1. Mg$_{2}$Y$_{3}$Sc (P4/mmm), under uniaxial strain of +1.5% in the [100] direction: PBEsol density of states within about 0.2 eV of the Fermi level 1.476 states/eV per atom, energy relative to the unstrained cell 0.577 meV/atom, uniaxial stress, positive in tension 0.425 GPa
2. HfTi$_{2}$Ru (P4/mmm): HSE06 density of states within about 0.2 eV of the Fermi level 0.821 states/eV per atom, mean Fermi velocity 3.550 10⁵ m/s
3. BaCuSnGe$_{2}$ (I4mm): BEEF-vdW density of states within about 0.2 eV of the Fermi level 0.302 states/eV per atom
4. ScAu$_{4}$ (I4/m), under uniaxial strain of +2.4% in the [110] direction: LDA density of states within about 0.2 eV of the Fermi level 0.287 states/eV per atom
5. ZrNiZnAl (P$\bar{3}$m1), lattice fixed to that of ZrNiAuAl: r2SCAN+rVV10 density of states within about 0.2 eV of the Fermi level 0.532 states/eV per atom
6. zinc silicon arsenide (ZnSiAs$_{2}$) (R3m), under 3 GPa: HSE06 density of states within about 0.2 eV of the Fermi level 0.040 states/eV per atom
7. NaBaAgVSe4 (I-4): optB88-vdW density of states within about 0.2 eV of the Fermi level 0.462 states/eV per atom, spin polarisation near the Fermi level 99.95 %, largest spin moment on one atom 1.060 μB
8. CrMn$_{2}$Pd (Fm$\bar{3}$m): PBEsol+SOC density of states within about 0.2 eV of the Fermi level 2.646 states/eV per atom, largest spin moment on one atom 3.468 μB, largest orbital moment on one atom, in size 0.031 μB
9. SrLa2Ag (P4mm): PBEsol+D3(BJ) density of states within about 0.2 eV of the Fermi level 1.084 states/eV per atom
10. Re2CoGa (F-43m), on the lattice of Mn2CoGa: OFR2 density of states within about 0.2 eV of the Fermi level 0.339 states/eV per atom, mean Fermi velocity 3.577 10⁵ m/s, spin polarisation near the Fermi level 24.89 %, largest spin moment on one atom 1.309 μB
11. YCu2Al3 (P6/mmm), +4.5% shear strain between [0001] and [11-20]: r2SCAN-L density of states within about 0.2 eV of the Fermi level 0.254 states/eV per atom, energy relative to the unstrained cell 8.443 meV/atom, shear stress 3.653 GPa
12. BaLaZr$_{2}$O$_{5}$ (P4/mmm): HSE06 density of states within about 0.2 eV of the Fermi level 0.131 states/eV per atom